{"formula": "ZnMgSe2", "sg": "P-4m2", "case": "F_Se, alloy with ordered site occupancies", "xc": "HSE", "distance from the F atom to its nearest neighbour, Mg (charge +1) [Å]": 1.90, "displacement of the F atom from the lattice site (charge +1) [Å]": 0.86, "distance from the F atom to its nearest neighbour, Mg (charge -1) [Å]": 1.88, "displacement of the F atom from the lattice site (charge -1) [Å]": 1.38}